Calculated properties

- trigonal MgCd$_{2}$S$_{3}$ in P$\bar{3}$m1: HLE17 computed band gap 1.83 eV
- rhombohedral CaZn$_{3}$SeTe$_{3}$ in R3m, ε$_{biax}$ = +1.6% in the (0001) plane: HSEsol computed smallest direct gap 2.030 eV